First-principles data

| Formula | Case | Functional | Remark | Result |
|---|---|---|---|---|
| clean W(110) | reaction MoCl5 → MoCl4* + Cl* at a full inhibitor layer of (dimethylamino)dimethyl(3,3,3-trifluoropropyl)silane (bound by SiMe2(C2H4CF3)(NMe2) → SiC6H13NF3* + CH3*; 1.3 per nm²), less one molecule per cell,, at a gas pressure of 10 Pa, in a 1.48 nm² simulation cell | transition-state theory on optB88-vdW//r2SCAN+rVV10 | not checked against measurements; a higher saddle may lie on the way; an unconfirmed saddle; with estimated vibrations | log10 of the first-order rate constant for reaction of the adsorbed species, in s⁻¹, at 400 °C 12.0 |
| amorphous SiO2 with 4.1 OH per nm² | bis(cyclopentadienyl)nickel adsorbed on a full inhibitor layer of (dimethylamino)trimethylsilane (bound by SiMe3(NMe2) + H* → SiC3H9* + C2H7N; 2.8 per nm²), less one molecule per cell,, 1.45 nm² cell | transition-state theory on r2SCAN+rVV10 | not checked against measurements; one patch of a glass that a learned potential made; the slab has a lower form; with estimated vibrations | activation energy for molecular desorption from the Arrhenius equation at 250 °C 0.57 eV; base-10 logarithm of the Arrhenius A factor for non-dissociative desorption in s⁻¹ at 250 °C 16.2; base-10 logarithm of the rate constant for desorption of the intact molecule in s⁻¹ at 150 °C 9.4; base-10 logarithm of the rate constant for desorption of the intact molecule in s⁻¹ at 250 °C 10.7; base-10 logarithm of the rate constant for desorption of the intact molecule in s⁻¹ at 350 °C 11.6 |
| amorphous HfO2 with 6.7 OH/nm² | reaction O-H* + GeCl4 → O-GeCl3* + HCl, at a gas pressure of 10 Pa, in a 1.19 nm² simulation cell | transition-state theory on optB88-vdW//r2SCAN+rVV10 | r2SCAN+rVV10 missed its lab check on sticking probabilities; a higher saddle may lie on the way; one patch of a glass that a learned potential made; the saddle may be that of another motion | Arrhenius activation energy referenced to the adsorbed state at 250 °C 0.45 eV; log10 of the first-order rate constant for reaction of the adsorbed species, in s⁻¹, at 250 °C 10.3; decadic logarithm of the reaction probability per incident molecule at 250 °C 0.0 |
| bare TiN(100) surface | reaction [C7H8N]* + Ru(tmm)(CO)3 → [C7H8N]Ru(tmm)(CO)2* + CO (Ru(tmm)(CO)3 = tricarbonyl(trimethylenemethane)ruthenium) at a full inhibitor layer of p-toluidine (bound by toluidine → C7H8N* + ½ H2; 5.6 per nm²), less one molecule per cell,, at a gas pressure of 10 Pa, in a 1.78 nm² simulation cell | transition-state theory on optB88-vdW//r2SCAN+rVV10 | not checked against measurements; from a constrained structure, not a true saddle; its electronic state is in doubt; with estimated vibrations | log10 of the first-order rate constant for reaction of the adsorbed species, in s⁻¹, at 250 °C -77.8 |